According to PBEsol, a neutral vacant La site (Va_La) in Ba-La-Bi compound BaLaBi in I4/mmm, No. 139 (30-site supercell) has an average DOS within approximately ±0.4 eV of the Fermi level of 1.077 states/eV per atom.
At the EV93 level, the La-Au-Zn compound LaAu7Zn5 in C2, No. 5 shows an average DOS within approximately ±0.4 eV of the Fermi level of 0.355 states/eV per atom.
According to HSE06, neutral O at an interstitial site (O_i) in calcium iridium gallium silicide (Ca2Ir2GaSi) in P4mm, No. 99 (24-site supercell) has an average DOS within approximately ±0.4 eV of the Fermi level of 0.314 states/eV per atom.
According to r2SCAN+rVV10, a neutral vacant Ni site (Va_Ni) (9-fold site) in Sr-Y-Ni-Ga compound SrY2Ni4Ga2 in C2/m, No. 12 (27-site supercell) has an average DOS within approximately ±0.4 eV of the Fermi level of 0.630 states/eV per atom.
At the LDA level, a F-for-O substitution (F_O) (next to 2 Ti and 1 W) in tungsten titanium oxide (WTiO4) in I-4m2, No. 119 (F doping level: 5%) shows an average DOS within approximately ±0.4 eV of the Fermi level of 0.267 states/eV per atom.
At the r2SCAN-L level, SrAu2In in R-3m shows an average DOS within approximately ±0.4 eV of the Fermi level of 0.463 states/eV per atom.
According to HSE12, ZnGeAs2 in P-4m2, No. 115 has an average DOS within approximately ±0.4 eV of the Fermi level of 0.012 states/eV per atom.
At the SCAN+rVV10 level, the Nb-Mo-Ir compound NbMo2Ir in Ama2, No. 40 shows an average DOS within approximately ±0.4 eV of the Fermi level of 0.938 states/eV per atom.
According to PBEsol, a Nb-for-Ti substitution (Nb_Ti) in Ti-V compound TiV in P4/nmm, No. 129 (substituted fraction x = 1/16) has an average DOS within approximately ±0.4 eV of the Fermi level of 1.550 states/eV per atom.
At the WC level, the Mn-Mo-Pt-Ni compound MnMoPtNi in Pmmm, No. 47 (remark: doubtful) shows an average DOS within approximately ±0.4 eV of the Fermi level of 0.873 states/eV per atom, a spin polarization near the Fermi level of -11.21 % and a maximum local spin moment of 1.951 μB.
According to r2SCAN, strontium titanium vanadium oxide (SrTiVO5) in C2/c, No. 15 has an average DOS within approximately ±0.4 eV of the Fermi level of 0.214 states/eV per atom and a spin polarization near the Fermi level of 88.53 %.
According to PBEsol, a N-for-O substitution (N_O) (4-fold site) in BiCuCaBaO5 in P4mm, No. 99 (substituted fraction x = 1/20) has an average DOS within approximately ±0.4 eV of the Fermi level of 0.196 states/eV per atom.